Calculated properties

Formula  Symmetry  System  Method  Result
BeAl2SiN4  No. 121  temperature: 300, grain: 20  r2SCAN meta-GGA  c-axis lattice thermal conductivity at room temperature from the Boltzmann transport equation with r2SCAN 118.49 W/(m K)
CaCu2Ga  P63/mmc  element: Ga  r²SCAN, harmonic  min ω_opt(Γ) (r2SCAN, < 0 if imaginary) 47 cm-1; ω_max(Γ) (r2SCAN, no LO-TO splitting) 238 cm-1; min. cell-doubling phonon freq. (r2SCAN, imaginary as negative) 29 cm-1; most negative vibrational frequency with the r2SCAN meta-GGA (0 if all frequencies are real) 0 cm-1; highest phonon frequency calculated with r2SCAN 263 cm-1; mean vibrational frequency from the r²SCAN functional 148 cm-1
K5InSe4  No. 31  -  r²SCAN+rVV10  phononic thermal conductivity κ_ph parallel to the crystallographic a axis at room temperature from the BTE at the r2SCAN level 0.90 W/(m K); component of the lattice thermal conductivity tensor along b at room temperature (DFT-r2SCAN, BTE) 0.39 W/(m K); c-axis lattice thermal conductivity at room temperature from the Boltzmann transport equation with r2SCAN 0.61 W/(m K); thermal-conductivity-weighted median phonon mean free path at room temperature from r2SCAN BTE calculations 18.3 nm; directionally averaged lattice thermal conductivity κ_l at room temperature for a monoisotopic composition (Peierls–Boltzmann equation, r2SCAN) 0.64 W/(m K); four-phonon contribution to the total scattering rate of heat-carrying phonons at room temperature (BTE, r2SCAN) 11.4 %
Ta8WRe3Au12  No. 99  -  r2SCAN meta-GGA  cell volume per atom 16.9 Å³/atom